First-principles data

r2SCAN with HSE06 band edges run on anatase (titania), interstitial Mn (remark: further charges may be stable) finished: charge-state transition level (6+/5+) referenced to the VBM = 0.41 eV, charge-state transition level (6+/5+) under the CBM = 3.22 eV, charge-state transition level (5+/4+) referenced to the VBM = 1.03 eV, charge-state transition level (5+/4+) under the CBM = 2.60 eV, charge-state transition level (4+/3+) referenced to the VBM = 1.63 eV, charge-state transition level (4+/3+) under the CBM = 2.01 eV
r2SCAN+rVV10 run on (01-111)-oriented Ge2Se3 surface (space group R-3m, #166), outermost layer Se, subsurface Ge finished: direction-averaged surface stress (tensile positive) = 0.7 N/m